| crystal | case | method | remark | result |
|---|---|---|---|---|
| isolated Sc atom on free-standing monolayer h-BN with a 55-77 Stone-Wales defect | - | r2SCAN+rVV10 | this method missed its lab check; the highest hop lies on one face, not in the crossing | ETS − E_free atom for penetration through the sheet -1.14 eV; formation energy of the pass-through transition state, referenced to bulk Sc 3.06 eV; saddle-point energy for permeation through the sheet, relative to an adatom on the pristine sheet -0.49 eV |
| single Se atom on free-standing 1L h-BN with a 5-7-7-5 Stone–Wales defect | the relaxed defect's two sides differ, and one is called the upper | rev-vdW-DF2 on r2SCAN+rVV10 geometries | r2SCAN+rVV10 missed the one such barrier measured; bonds of the sheet break open; new bonds form within the sheet; the atom heals the defect; partly strain, at r2SCAN+rVV10's lattice constant | TS energy for crossing the sheet (free-atom reference) 0.77 eV; penetration TS energy referenced to an adatom on the defect-free sheet 1.44 eV |